Computed values

Compound, Symmetry, System, Functional, Remark, Result
Sc in place of one Si atom 3.1 Å below the Ni-terminated δ-Ni2Si(100) surface, -, axes b < a < c, r2SCAN+rVV10 on rescaled rev-vdW-DF2 geometries, "the same calculation in rev-vdW-DF2 missed its lab check on pure metals; run without spin, though it may be magnetic; metastable, as a structure with a displaced host atom lies lower", "E_seg (vs. equivalent site 3.5 Å deep, negative when this site is preferred) -0.04 eV"
single S-for-Si substitution 2.6 Å under the mixed Si–Ti termination of Ti5Si3(0001), -, -, r2SCAN+rVV10 on rescaled rev-vdW-DF2 geometries, the same calculation in rev-vdW-DF2 missed its lab check on pure metals; the slab may have a lower magnetic state; reference state: not fully relaxed, "E_seg (vs. equivalent site 5.1 Å deep, negative when this site is preferred) 0.00 eV"
ZnS, F-43m, "nitrogen replacing sulfur at the intrinsic stacking fault on the (111) plane, charge state -1", PBEsol on r2SCAN geometries, not checked against measurements, "dopant segregation energy at the site closest to the fault plane, taken from the side of the polar fault with the lower dopant energy, negative values meaning segregation is favored 0.037 eV; dopant segregation energy at the most favorable site near the fault, taken from the side of the polar fault with the lower dopant energy, negative values meaning segregation is favored 0.011 eV"
HfN, Fm-3m, Cu on Hf's site at the coherent twin boundary through the cations on (111), r2SCAN, not checked against measurements; the reference site may not be converged; a lower structure may be missing, "E_seg at the site nearest the fault plane, negative for binding 0.988 eV; ΔE_seg (most favorable site near the fault, negative = segregation favored) 0.119 eV; change in fault energy per 1% of sites, estimated for a dilute random solid solution 21.5 mJ/m²"
Hf, P63/mmc, Ag solute atom at an Hf lattice site near the I2 SF on (0001), r2SCAN, not checked against measurements, "E_seg at the site nearest the fault plane, negative for binding -0.258 eV"
Os, P63/mmc, F interstitial at the (0001) I2 stacking fault, PBEsol on r2SCAN geometries, not checked against measurements, "E_seg at the most favorable fault site, negative for attraction to the fault -2.218 eV"
Ru, P63/mmc, Co substituting for Ru at the (10-11) coherent twin boundary, PBEsol on r2SCAN geometries, not checked against measurements; this method finds another magnetic state, segregation energy at the smaller site in the fault plane (negative = bound) -0.418 eV
Cu, Fm-3m, Cu-site Fe at the energy barrier top for 1/2[1-10] shear on (110), RPBE on r2SCAN geometries, not checked against measurements, "E_seg at the site nearest the fault plane, negative for binding 0.047 eV"
IrAl, Pm-3m, "vanadium on an iridium site at an antiphase domain boundary lying on (110), 1/2[1-11] translation, with the structure then moved off ideal parallel to the fault plane", RPBE on r2SCAN geometries, not checked against measurements, "E_seg at the site nearest the fault plane, negative for binding 0.090 eV"
AlN, F-43m, "titanium replacing aluminum at the intrinsic stacking fault on the (111) plane, charge state +1", PBEsol on rescaled r2SCAN geometries (VASP), not checked against measurements; uncertain by about 0.02 eV from the potential step across the fault, "dopant segregation energy at the site closest to the fault plane, taken from the side of the polar fault with the lower dopant energy, negative values meaning segregation is favored 0.235 eV; dopant segregation energy at the most favorable site near the fault, taken from the side of the polar fault with the lower dopant energy, negative values meaning segregation is favored 0.026 eV"
C, Fd-3m, "zirconium replacing carbon at the intrinsic stacking fault on the (111) plane, charge state 0", PBEsol on rescaled r2SCAN geometries (VASP), not checked against measurements; a lower structure may be missing, "E_seg at the site nearest the fault plane, negative for binding -0.779 eV"
GaP, F-43m, "interstitial Na at the coherent twin boundary on (111), a rotation twin, charge +1", PBEsol on rescaled r2SCAN geometries (VASP), not checked against measurements; uncertain by about 0.005 eV from the potential step across the fault, "minimum segregation energy over sites in the planar fault, for the side of the polar fault on which the defect has the lower energy, negative if bound to the fault -0.520 eV"
Hf in place of one Al atom 2.9 Å below the Al-terminated NiAl(100) surface, -, -, r2SCAN+rVV10 on rescaled rev-vdW-DF2 geometries, the same calculation in rev-vdW-DF2 missed its lab check on pure metals, "E_seg (vs. equivalent site 5.7 Å deep, negative when this site is preferred) -0.25 eV"
Ta, Im-3m, "Co on Ta's site at the coherent twin boundary on (112), after sliding sideways from the ideal structure", RPBE on r2SCAN geometries, not checked against measurements; this method finds another magnetic state, "E_seg at the site nearest the fault plane, negative for binding 0.071 eV; ΔE_seg (most favorable site near the fault, negative = segregation favored) 0.022 eV"
Ag, Fm-3m, Al substituting for Ag at the (111) coherent twin boundary, RPBE on rescaled r2SCAN geometries (VASP), not checked against measurements, "E_seg at the site nearest the fault plane, negative for binding -0.016 eV"